crystal; case; theory; remark; result
bare NiSi(010), in the setting Pnma, whose b is the shortest axis; "surface Ni atom (bonded to 4 Si, and to Mo of the adsorbate; 0.1 Å above the adsorbate-free surface's top heavy atom) beside reacted Mo(CO)6 (split into C5MoO5 (on Ni and Si) and CO (on Ni)), coverage 0.89 per nm²"; r2SCAN ΔSCF on r2SCAN+rVV10 geometries; "its lab check passed, but had no case like this; the thin slab distorts; the surface is metastable, as it has a lower form; its calibration, in a metal, may not carry over; other products may be lower"; binding energy Eb of the nickel 2p3/2 level with respect to the Fermi energy after calibration to one experimental line 852.94 eV
NiAl(110) (clean surface); "surface Ni atom (bonded to 6 Al and 4 Ni, and to I of the adsorbate; 0.1 Å below the adsorbate-free surface's top heavy atom; one of 2 alike) beside intact adsorbed SiH2I2, areal coverage of 1.08 per square nanometer"; RPBE ΔSCF on r2SCAN+rVV10 geometries; "its lab check passed, but had no case like this; partly dissociated, with a bond stretched by over 18%"; "binding energy Eb of the nickel 2p3/2 level with respect to the Fermi energy after calibration to one experimental line 852.64 eV; Ni 2p3/2 core-level shift with respect to the substrate line -0.23 eV"